{"compound": "F-adsorbed monolayer MoS2 at a coverage of 11.5 F nm⁻²", "system": "1.40 nm² surface cell", "method": "r²SCAN+rVV10", "remark": "a rebuilt layer, which a real surface needn't reach; from a provisional projection; its electronic state is in doubt", "ICOHP_avg,before of retained Mo–S back bonds for surface Mo that ends up bonded to 2 added F [eV]": -3.46, "ICOHP_avg,after of retained Mo–S back bonds for surface Mo coordinated by 2 added F [eV]": -3.99}